Computed values

1. Nb5VRhNi (Pmm2): DFT-HSE06 DOS within ~0.2 eV of E_F 0.541 states/eV per atom
2. PtCdF6 (P-31c): MACE-MPA-0 (machine-learned potential) (remark: without LO-TO splitting) highest-frequency Γ mode without LO–TO splitting 610 cm⁻¹
3. BiLaBa2O6 (R-3): DFT-PBEsol calculated density 7.119 g/cm3, avg. NN distance r_NN 2.255 Å, a-axis length 6.234 Å, lattice parameter c 14.94 Å, average distance from the Ba site to its 6 nearest neighbors 2.847 Å
4. MnCd6Te7 (R3m): DFT-r2SCAN mean atomic volume 34.9 Å³ per atom
5. A15 trivanadium silicide: rev-vdW-DF2 DOS within ~0.2 eV of E_F 1.564 states/eV per atom
6. SnGe11Si2 (R3m), at 6 GPa: DFT-r2SCAN mean atomic volume 21.6 Å³ per atom
7. Sn2NiCu4Ag (Pm), (010) biaxial strain, ε = +2%: DFT-r2SCAN distance from Ag to its farthest first-shell neighbor 2.981 Å, out-of-plane strain ε_⊥ for the (010) orientation -1.842 %
8. Nb3Se4 (P6_3/m): vdW-DF-cx DOS within ~0.4 eV of E_F 0.438 states/eV per atom